Q: What does HSE06 give for the (1 0 0) surface of LaPdZnGe₂ in #119 (4.2 Å film) (remark: doubtful: it includes the strain energy of another functional's geometry)?
A: The surface energy is 1.25 J/m2.

Q: What does PBEsol give for the (1 1 0) surface of W₅Ir₄Ni in #123 (3.9 Å film)?
A: The surface energy is 3.46 J/m2.

Task: estimate the HSE06 result for the (1 1 0) surface of HfTi₃Cu₂ in #99 (4.2 Å film) (remark: doubtful: it includes the strain energy of another functional's geometry).
Answer: surface energy 2.06 J/m2

Q: What does HISS give for the (1 1 0) surface of VWSn in #139 (8.9 Å film) (remark: doubtful: it includes the strain energy of another functional's geometry)?
A: The surface energy is 1.46 J/m2.